| crystal | space group | system | functional | result | experiment |
|---|---|---|---|---|---|
| monoclinic GeLiN3Si | No. 9 | - | r2SCAN+rVV10 | energy of formation -0.88 eV per atom | - |
| trigonal Al2O6W | No. 162 | - | r2SCAN+U | energy of formation -2.84 eV per atom | - |
| (11-20)-oriented trigonal In2Ni2Sn surface | No. 164 | slab: large | r²SCAN | adsorption energy of H by r2SCAN -0.27 eV; adsorption energy of CO by r2SCAN -1.32 eV; adsorption energy of H less that of CO by r2SCAN 1.05 eV | - |
| monoclinic BiCu2S4Sb | No. 6 | - | r2SCAN+D4 | bulk modulus 76 GPa | - |
| monoclinic AlTe | No. 10 | - | r2SCAN+rVV10 | energy of formation -0.39 eV per atom | - |
| rhombohedral Cu2HO3SSeY2 | No. 166 | - | r2SCAN+D4 | calculated band gap 0.00 eV | - |
| SrHgTe2 | Pnnm | - | r²SCAN | volume 38.8 Å³ per atom | - |
| cubic Co2GaNb | No. 225 | - | r²SCAN | density 8.97 g/cm³; energy above competing phases -107 meV/atom; cohesive energy 5.00 eV/atom; states at Fermi level 0.20 per eV per atom | - |
| wurtzite AlAs | P63mc | (10-10) surface | r2SCAN+rVV10 | ionization potential 5.60 eV | AlAs (F-43m): ionisation energy = 6 eV |
| (001)-oriented tetragonal ordered Mg0.5Zn0.5O surface | No. 141 | - | r²SCAN | surface energy 0.94 J/m² | - |
| NaLi4Mg4Zn6Al5Te20 | I-4 | - | r²SCAN | energy of formation -0.79 eV per atom | - |
| K2Ru3CuP4 | P-4m2 | - | r²SCAN | energy of formation -0.60 eV per atom | - |
| (101)-oriented orthorhombic BaClO3V surface | No. 62 | - | r2SCAN+rVV10 | surface energy 0.62 J/m² | - |
| triclinic Fe2H10Mg2Mn | No. 1 | - | r²SCAN | largest atomic moment 3.86 μB; magnetisation 0.00 T; lead of parallel spins over the best other order -95 meV per magnetic atom | - |
| (101)-oriented orthorhombic BeNa3P3Zn2 surface | No. 63 | - | r²SCAN | surface energy 0.70 J/m² | - |
| Ge3N4 | P31c | - | r²SCAN | volume 12.5 Å³ per atom | - |